First-principles data

Rb4OBr2 (space group #139), mobile holes (h⁺) | HSE06 + spin-orbit coupling | thermopower at 900 K for a doping level of 1e+18 cm⁻³ 784 uV/K | thermopower at 900 K for a doping level of 1e+19 cm⁻³ 585 uV/K | thermopower at 900 K for a doping level of 1e+20 cm⁻³ 386 uV/K | thermopower at 900 K for a doping level of 1e+21 cm⁻³ 186 uV/K